When the (100) surface of MgAuZn2 (I-4m2) (12.2 Å film) is calculated with r²SCAN+SOC, the DOS near EF (about ±0.2 eV) is 0.265 states/eV per atom. When La3Zn2Ga (Cmmm) is calculated with r²SCAN+D3(BJ), the DOS near EF (about ±0.2 eV) is 1.034 states/eV per atom. We ran HSE06 on a (010)-oriented surface of orthorhombic TiMo3 (#71) (film 4.4 angstroms in thickness) and found that its DOS near EF (about ±0.2 eV) is 0.992 states/eV per atom. When a (010)-oriented surface of orthorhombic BaSrGe2 (#26) (film 12.5 angstroms in thickness) is calculated with v2-sregTM, the DOS near EF (about ±0.2 eV) is 0.712 states/eV per atom. When a (010)-oriented surface of monoclinic Sc4FeGa (#15) (film 11.5 angstroms in thickness) is calculated with r2SCAN, the DOS near EF (about ±0.2 eV) is 0.878 states/eV per atom. When the (110) surface of SrY4In5 (P4/mmm) (10.6 Å film) is calculated with HSE12s, the DOS near EF (about ±0.2 eV) is 0.543 states/eV per atom. When a (100)-oriented surface of tetragonal LaYBi (#139) (film 8.9 angstroms in thickness) is calculated with PBEsol, the DOS near EF (about ±0.2 eV) is 1.289 states/eV per atom. We ran HSE06 on a (11-20)-oriented surface of hexagonal PtPd5 (#187) (film 5.4 angstroms in thickness) and found that its DOS near EF (about ±0.2 eV) is 1.110 states/eV per atom. We ran HSE06 on Mg4Au3Ga (P4/mmm) and found that its DOS near EF (about ±0.2 eV) is 0.265 states/eV per atom. When rhombohedral Sr2IrZn (#160) is calculated with r2SCAN, the DOS near EF (about ±0.2 eV) is 0.700 states/eV per atom and the average Fermi velocity is 4.215 10⁵ m/s. We ran HSE12 on a (0001)-oriented surface of trigonal Nb5Mo4 (#164) (film 8.3 angstroms in thickness) and found that its DOS near EF (about ±0.2 eV) is 0.597 states/eV per atom. We ran BEEF-vdW on a (110)-oriented surface of tetragonal Ta2WMo3N4 (#99) (film 8.5 angstroms in thickness) and found that its DOS near EF (about ±0.2 eV) is 0.434 states/eV per atom. We ran rev-vdW-DF2 on a (110)-oriented surface of monoclinic Au5Zn2Al2 (#12) (film 8.2 angstroms in thickness) and found that its DOS near EF (about ±0.2 eV) is 0.337 states/eV per atom. When a (110) film of Ta3MnRu2 (about 9 Å thick, with Ti for the outermost Mn) is calculated with PBEsol (remark: doubtful), the DOS near EF (about ±0.2 eV) is 1.019 states/eV per atom. When the (110) surface of TiRuCoGe (F-43m) (4.2 Å film) is calculated with PBEsol, the DOS near EF (about ±0.2 eV) is 0.641 states/eV per atom and the largest local magnetic moment (spin contribution) is 0.000 μB. When orthorhombic Pb2CdSeTe2 (#44) is calculated with MS-PBEl, the DOS near EF (about ±0.2 eV) is 0.065 states/eV per atom. When a (110)-oriented surface of orthorhombic TaPt (#63) (film 10.8 angstroms in thickness) is calculated with N12, the DOS near EF (about ±0.2 eV) is 1.039 states/eV per atom. When the (110) surface of Au2Ag7Ga2 (C2/m) (13.9 Å film) is calculated with LDA, the DOS near EF (about ±0.2 eV) is 0.326 states/eV per atom. When Ba3Ca (P-6m2) is calculated with HSEsol, the DOS near EF (about ±0.2 eV) is 1.188 states/eV per atom and the average Fermi velocity is 2.425 10⁵ m/s. When tetragonal Sc4ZrRh5 (#123) is calculated with optB88-vdW (remark: doubtful), the DOS near EF (about ±0.2 eV) is 0.501 states/eV per atom. We ran PBEsol on NiAgAl3 (R3m) and found that its DOS near EF (about ±0.2 eV) is 0.455 states/eV per atom, its modulus of rigidity (Hill average) is 42.36 GPa, its isotropic Young's modulus in the Voigt–Reuss–Hill (VRH) scheme is 112.4 GPa, its C11 is 153.1 GPa, its C12 is 77.56 GPa and its C13 is 85.34 GPa. When a (110)-oriented surface of cubic MgZrPdAg (#216) (film 9.3 angstroms in thickness) is calculated with LDA, the DOS near EF (about ±0.2 eV) is 0.680 states/eV per atom. When monoclinic Au3Cu2 (#12) is calculated with BEEF-vdW, the DOS near EF (about ±0.2 eV) is 0.276 states/eV per atom. When a (110)-cut slab of WTiO4 (~7 Å thick ({100} of the parent tetragonal lattice)) is calculated with WC, the DOS near EF (about ±0.2 eV) is 0.334 states/eV per atom.